| compound | case | method | remark | result |
|---|---|---|---|---|
| pristine TiN(100) | reaction RuCp2 → C10H9Ru* + H* (by C-H scission, with the H going to the surface's N; RuCp2 = bis(cyclopentadienyl)ruthenium) at a full inhibitor layer of aniline (bound by aniline → C6H6N* + ½ H2; 4.5 per nm²), slab cell with a surface area of 1.78 nm² | optB88-vdW//r2SCAN+rVV10 | not checked against measurements; from a constrained structure, not a true saddle; its electronic state is in doubt | barrier height measured from the adsorbed state 4.90 eV |
| H-terminated Si(100)-(2×1) (one H per dimer atom) | etch step (*Si)2(*SiH)SnH + HCl(g) → (*Si)2SnHCl + *SiH2 (HCl breaking the Sn-Si dimer bond; Sn in place of the reacting Si atom), 1.18 nm² slab model | r2SCAN+rVV10 | this method missed its lab check on barriers | barrier height ΔE‡ above the adsorbed pre-reaction complex 1.16 eV; saddle-point energy relative to the separated-reactant asymptote 1.02 eV; reverse activation barrier 1.66 eV; overall energy barrier (largest rise from any state to a later one) 1.16 eV |
| Si<sub>0.5</sub>Ge<sub>0.5</sub>(100)-(2×1) with its dimer atoms each bearing one H | etch step (*Si)2(*SiH)GeH + HF(g) → (*Si)(*SiH)GeHF + *SiH (HF breaking the Ge-Si back bond), initial bond lengths at one Ge site: Ge–H 1.54 Å, Ge–Si 2.40, 2.41, 2.44 Å, cell area 1.22 nm² | HSE06-D3(BJ)//r2SCAN+rVV10 | r2SCAN+rVV10 missed its lab check on barriers; a lower path may exist; one random arrangement of the alloy | barrier height measured from the adsorbed state 1.97 eV; saddle-point energy relative to the separated reactants 1.78 eV; reverse activation barrier, E<sub>a</sub>,rev 1.35 eV; overall barrier (largest rise from any state to a later one) 1.97 eV |
| bare Mo(110) | reaction InCp → C5H4In* + H* (by C-H scission; InCp = (cyclopentadienyl)indium), 1.12 nm² cell | rev-vdW-DF2//r2SCAN+rVV10 | r2SCAN+rVV10 missed its lab check on barriers; a higher saddle may lie on the way; the adsorbed molecule has a nearly broken bond | barrier height measured from the adsorbed state 0.36 eV |
| clean ruthenium (0001) surface | reaction OMe* → O* + CH3* (ligand's decomposition on a metal; following MeOH → OMe* + H), lateral cell area of 1.01 nm² | rev-vdW-DF2//r2SCAN+rVV10 | - | activation barrier 1.27 eV; barrier for the reverse reaction 2.12 eV |
| H/InN(0001) | reaction GaCH3(g) + H* → GaH(CH3)* (insertion in a surface bond) at a surface In atom, θ_H = 0.75 ML, cell area 1.30 nm² | HSE06-D3(BJ)//r2SCAN+rVV10 | not checked against measurements | ΔE‡ (from the adsorbed state) 1.00 eV; ΔE<sub>TS</sub> with reactants at infinite separation as reference -1.56 eV; barrier for the reverse reaction 0.48 eV |
| hydroxylated MgO(111) at a bridging OH density of 13.1 nm⁻² | reaction O-Mg(C5H5)* + H2O → O-Mg(OH)* + CpH (co-reactant's ligand exchange; following O-H* + MgCp2 → O-Mg(C5H5)* + CpH; the grafted Mg is bonded to one O and two OH of the surface), lateral cell area of 0.91 nm² | rev-vdW-DF2//r2SCAN+rVV10 | r2SCAN+rVV10 missed its lab check on barriers; a lower path may exist | ΔE‡ (from the adsorbed state) 0.91 eV; ΔE<sub>TS</sub> with reactants at infinite separation as reference 0.20 eV; activation energy of the reverse reaction starting from the adsorbed products 0.24 eV; max(E<sub>j</sub> − E<sub>i</sub>) over all states i and later states j of the reaction path, including the desorbed state 0.92 eV |
| (101) surface of α-cristobalite SiO<sub>2</sub> with 4.9 F/nm² | ligand transfer F* + BCl3 → Cl* + BFCl2, which hands Cl to a top Si atom (originally bonded to 3 O and 1 F), A = 1.63 nm² per surface cell | HSE06-D3(BJ)//r2SCAN+rVV10 | r2SCAN+rVV10 missed its lab check on barriers | barrier height measured from the adsorbed state 1.44 eV; saddle-point energy relative to the separated reactants 1.08 eV; E<sub>a</sub>,rev (from the adsorbed products) 1.53 eV; largest cumulative energy rise from any state to a later one on the reaction and desorption pathway 1.44 eV |
| otherwise clean GaAs(001)-c(4×4)α | reaction H2(g) + CH3* → H* + CH4(g) (exchange with a surface group; the molecule's H atom bonds to the surface group's C atom, and the rest of the molecule stays on the surface) at a surface Ga atom, a neighbouring As bears H, the dimer is the middle one of its block, 1.28 nm² cell | HSE06-D3(BJ)//r2SCAN+rVV10 | not checked against measurements | ΔE‡ (from the adsorbed state) 1.91 eV; ΔE<sub>TS</sub> with reactants at infinite separation as reference 1.84 eV; activation energy of the reverse reaction starting from the adsorbed products 2.34 eV |
| AlN(0001) surface terminated by NH<sub>2</sub> on three quarters of the top Al and by NH<sub>3</sub> on the remaining quarter | reaction N-H* + MoO2Br2 → N-MoOBr2(OH)*, slab cell with a surface area of 1.00 nm² | rev-vdW-DF2//r2SCAN+rVV10 | r2SCAN+rVV10 missed its lab check on barriers; a lower path may exist; a proton moves first, over the path's highest saddle; includes a surface proton's move; other bonds change too; the polar slab has an unscreened field | barrier height measured from the adsorbed state 0.18 eV |
| hydroxylated rutile SnO2(110), with 4.7 terminal OH and 4.7 bridging OH per nm² | reaction O-H* + O-GaMe2* → (O)2GaMe* + CH4 (later ligand exchange; following O-H* + GaMe3 → O-GaMe2* + CH4; the grafted Ga is bonded to one O and one OH of the surface), 1.29 nm² cell | rev-vdW-DF2//r2SCAN+rVV10 | r2SCAN+rVV10 missed its lab check on barriers; other bonds change too; sensitive to the slab's thickness | activation barrier 1.22 eV; activation energy of the reverse reaction starting from the adsorbed products 0.62 eV |
| adsorbate-free Si(001)-(2×1) strained biaxially by −1.5% in the surface plane | reaction C (adatom) + Si (top layer) → C (top layer) + Si (adatom) (an adatom's exchange into the top layer), lateral cell area of 2.29 nm² | r2SCAN+rVV10 | not checked against measurements | activation barrier 1.08 eV; barrier for the reverse reaction 1.54 eV |
| bare Cu(111) | reaction C2F3O2* → CF3* + CO2 at a full inhibitor layer of CF3COOH (bound by CF3COOH → C2O2F3* + ½ H2; 6.1 per nm²), 1.48 nm² cell | r2SCAN+rVV10 | this method missed its lab check on layers' densities and losses; other bonds change too | activation energy 2.68 eV; reaction energy after desorption of the gaseous product 1.24 eV |
| otherwise H-covered Si(001)-2×1 | reaction Ge2H6(g) → GeH3* + GeH3* (dissociative adsorption; GeH3 goes to the Si atom and GeH3 to the As atom) at the two atoms of one dimer (bare Si and bare As), 2.36 nm² cell | rev-vdW-DF2//r2SCAN+rVV10 | r2SCAN+rVV10 missed its lab check on barriers | ΔE‡ (from the adsorbed state) 0.55 eV; ΔE<sub>TS</sub> with reactants at infinite separation as reference 0.14 eV; barrier for the reverse reaction 0.67 eV; overall energy barrier (largest rise from any state to a later one) 0.55 eV |
| amorphous HfO<sub>2</sub> with 6.7×10¹⁴ OH/cm² | reaction O-H* + Ru(C6H6)(chd) → O-Ru(C6H6)(chd·H)* (Ru(C6H6)(chd) = (benzene)(1,3-cyclohexadiene)ruthenium), slab cell with a surface area of 1.19 nm² | HSE06-D3(BJ)//r2SCAN+rVV10 | r2SCAN+rVV10 missed its lab check on barriers; a lower path may exist; one patch of a glass that a learned potential made | barrier height measured from the adsorbed state 1.40 eV; ΔE‡ relative to the separated reactants -0.12 eV |
| clean (110) surface of tungsten | reaction Si2Cl6 → Si2Cl3* + Cl* + Cl* + Cl* (in which further bonds part too), slab cell with a surface area of 1.13 nm² | rev-vdW-DF2//r2SCAN+rVV10 | r2SCAN+rVV10 missed its lab check on barriers; a lower, reacted state exists | barrier height measured from the adsorbed state 0.10 eV |
| amorphous Si<sub>3</sub>N<sub>4</sub> with surface densities of 4.3 NH<sub>2</sub> and 4.3 NH per nm² | reaction NH2* + BuSH → SBu* + NH3 (BuSH = butanethiol), slab cell with a surface area of 1.16 nm² | HSE06-D3(BJ)//r2SCAN+rVV10 | r2SCAN+rVV10 missed its lab check on barriers; its edge-sharing tetrahedra may be unusually reactive; one patch of a glass that a learned potential made; the slab has a lower form | barrier height measured from the adsorbed state 1.03 eV; ΔE‡ relative to the separated reactants 0.14 eV |
| Ge(111) surface with every top-layer Ge atom singly H-terminated | reaction Ge-H* + Hf(NMe2)4 → Ge-Hf(NMe2)3* + HNMe2 (ligand exchange on a hydrogen-ended surface), lateral cell area of 1.25 nm² | ωB97M-V//r2SCAN+rVV10 | not checked against measurements | ΔE‡ (from the adsorbed state) 0.62 eV; ΔE<sub>TS</sub> with reactants at infinite separation as reference -0.10 eV; activation energy of the reverse reaction starting from the adsorbed products 0.79 eV; max(E<sub>j</sub> − E<sub>i</sub>) over all states i and later states j of the reaction path, including the desorbed state 0.62 eV |
| native oxide of molybdenum, modeled as amorphous MoO<sub>3</sub> with 4.1 OH per nm² | reaction RuO4 → RuO4 (which only trades O with the surface, and is left with no bond to it), slab cell with a surface area of 1.46 nm² | r2SCAN+rVV10 | this method missed its lab check on barriers; from a constrained structure, not a true saddle; one patch of a glass that a learned potential made | barrier height measured from the adsorbed state 1.11 eV; ΔE‡ relative to the separated reactants 0.52 eV |
| clean Ge(001)-2×1 terminated by a monolayer of As | reaction 2 As (top layer) → As2(g) + a dimer vacancy (desorption of a group V dimer) at the two atoms of one dimer (bare As and bare As), lateral cell area of 2.56 nm² | r2SCAN+rVV10 | not checked against measurements; for the first to leave a perfect terrace; no saddle was found | activation barrier 5.35 eV |
| amorphous Si<sub>2</sub>N<sub>2</sub>O terminated with 1.7 NH<sub>2</sub>, 3.4 OH and 3.4 NH groups per nm² | etch step (*NH)2(*O)Si(OH) + HF(g) → (*NH)(*O)SiF(OH) + *NH2 (HF breaking the Si-N back bond), central Si with r(Si–O) = 1.62, 1.66 Å and r(Si–N) = 1.70, 1.73 Å before reaction, scissile bond 1.73 Å, A<sub>cell</sub> = 1.18 nm² | rev-vdW-DF2//r2SCAN+rVV10 | r2SCAN+rVV10 missed its lab check on barriers; a higher saddle may lie on the way; its edge-sharing tetrahedra may be unusually reactive; one patch of a glass that a learned potential made; one site of one small amorphous model; the surface is metastable, as it has a lower form | barrier height ΔE‡ above the adsorbed pre-reaction complex 0.96 eV; saddle-point energy relative to the separated-reactant asymptote 0.14 eV; reverse activation barrier 1.02 eV |
| GaN(0001) surface with spectator H adatoms away from the reaction site | reaction GaCl(g) + NH2* → NH(GaHCl)* (insertion in a surface bond) at a surface Ga atom, H adatoms at 0.75 per surface atom, one of them on an adjacent Ga, 1.05 nm² cell | ωB97M-V//r2SCAN+rVV10 | not checked against measurements; the surface rearranged as it relaxed | ΔE‡ (from the adsorbed state) 3.27 eV; ΔE<sub>TS</sub> with reactants at infinite separation as reference 1.33 eV; barrier for the reverse reaction 2.00 eV |
| amorphous Si<sub>44</sub>N<sub>62</sub>H<sub>26</sub> (a model of SiN:H at 20 at.% H concentration) | reaction Si-H + H2S → Si-SH + H2 of one molecule with one Si-H bond, H bound to 1 Si is displaced from Si with 2 H and 2 N ligands, at a single representative 1.48 Å bond | PBE0-D3(BJ) on r2SCAN+rVV10 geometries | barely checked against measurements; the glass is a bond-switching model; other bonds change too; probably about 0.2 eV too low, to judge by coupled cluster on molecules; includes the molecule's move from another atom, where it may react more easily | activation barrier ΔE‡ referenced to the molecule's most stable precursor state at the bond 1.17 eV |
| diamond(111), with one H on each top C atom | etch step (*C)3CH + H2O(g) → (*C)3C(OH) + H2(g) (H2O replacing H), A = 0.88 nm² per surface cell | rev-vdW-DF2//r2SCAN+rVV10 | r2SCAN+rVV10 missed its lab check on barriers | barrier height measured from the adsorbed state 3.91 eV; saddle-point energy relative to the separated reactants 3.81 eV; E<sub>a</sub>,rev (from the adsorbed products) 3.06 eV; largest cumulative energy rise from any state to a later one on the reaction and desorption pathway 3.91 eV |
| anatase TiO<sub>2</sub>(101) without adsorbates | etch step HCl(g) → Cl (on 1 Ti) + H (on 1 O) (HCl splitting its H-Cl bond, starting over Ti and O), A = 1.16 nm² per surface cell | RPBE//r2SCAN+rVV10 | not checked against measurements | barrier height measured from the adsorbed state 0.07 eV; saddle-point energy relative to the separated reactants 0.05 eV; reverse activation barrier, E<sub>a</sub>,rev 0.46 eV |
| H-covered In<sub>0.5</sub>Ga<sub>0.5</sub>P(001), 2×2 reconstructed | reaction Ga(CH3)3(g) + H* → Ga(CH3)2* + CH4(g) (exchange with a surface group; the molecule's C atom bonds to the surface group's H atom, and the rest of the molecule stays on the surface) at a surface P atom, one hydrogen atom per dimer, 1.28 nm² surface cell | HSE06-D3(BJ)//r2SCAN+rVV10 | not checked against measurements; one random arrangement of the alloy | ΔE‡ (from the adsorbed state) 1.02 eV; ΔE<sub>TS</sub> with reactants at infinite separation as reference -0.13 eV; activation energy of the reverse reaction starting from the adsorbed products 1.31 eV; max(E<sub>j</sub> − E<sub>i</sub>) over all states i and later states j of the reaction path, including the desorbed state 1.02 eV |
| Si(001)-(2×1) with H on the surrounding sites and one subsurface Sb atom right under the reaction site | reaction SiHCl3(g) → SiHCl2* + Cl* (dissociative adsorption) at the two atoms of one dimer (bare Si and bare Si), lateral cell area of 2.36 nm² | RPBE//r2SCAN+rVV10 | r2SCAN+rVV10 missed its lab check on barriers; a lower path may exist | ΔE‡ (from the adsorbed state) 0.34 eV; ΔE<sub>TS</sub> with reactants at infinite separation as reference 0.60 eV; barrier for the reverse reaction 1.30 eV; overall energy barrier (largest rise from any state to a later one) 0.60 eV |
| borophosphosilicate glass with three B and two P to 14 Si (modelled as Si28B6P4O75) | reaction Si-O + H2 → Si-H + H-O of one molecule with one Si-O bond, at the bond with the lowest transition state found | rev-vdW-DF2 on r2SCAN+rVV10 geometries | barely checked against measurements; the glass is a bond-switching model; probably about 0.2 eV too low, to judge by coupled cluster on molecules; a higher saddle may lie on the way | activation barrier ΔE‡ referenced to the molecule's most stable precursor state at the bond 1.42 eV |
| hydroxylated wurtzite ZnO(0001), with 5.6 bridging OH per nm² | reaction O-H* + In(NMe2)3 → O-In(NMe2)2* + HNMe2 (first ligand exchange), 1.08 nm² cell | HSE06-D3(BJ)//r2SCAN+rVV10 | r2SCAN+rVV10 missed its lab check on barriers; the polar slab has an unscreened field | ΔE‡ (from the adsorbed state) 0.47 eV; ΔE<sub>TS</sub> with reactants at infinite separation as reference -2.68 eV; activation energy of the reverse reaction starting from the adsorbed products 0.42 eV; max(E<sub>j</sub> − E<sub>i</sub>) over all states i and later states j of the reaction path, including the desorbed state 0.63 eV |
| disordered RuO<sub>2</sub>/Ru(0001) with 3.8 OH nm⁻², a stand-in for ruthenium's native oxide | reaction pyridine → C5H4N* + H* (by C-H scission), slab cell with a surface area of 1.57 nm² | r2SCAN+rVV10 | this method missed its lab check on barriers; includes a rearrangement of the surface; one patch of a glass that a learned potential made | barrier height measured from the adsorbed state 1.63 eV |
| amorphous Al<sub>2</sub>O<sub>3</sub> (7.2 OH/nm²) after the reaction Ru(dmbd)(CO)<sub>3</sub> → Ru(dmbd)(CO)<sub>2</sub>* + CO | reaction Ru(dmbd)(CO)2* + H2 → RuH(CO)2(dmbd·H)*, slab cell with a surface area of 1.11 nm² | optB88-vdW//r2SCAN+rVV10 | not checked against measurements; a higher saddle may lie on the way; an unconfirmed saddle; one patch of a glass that a learned potential made; the slab has a lower form | barrier height measured from the adsorbed state 1.10 eV; ΔE‡ relative to the separated reactants 0.96 eV |
| Rh(111) with 1.0 Br per nm² on its terrace | etch step *RhBr2 + *Br → RhBr3(g) (the Rh is an adatom, and takes Br from the terrace), 0.99 nm² cell | r2SCAN+rVV10 | not checked against measurements; a higher saddle may lie on the way; r2SCAN+rVV10's magnetism here may be an artefact | activation barrier 0.38 eV |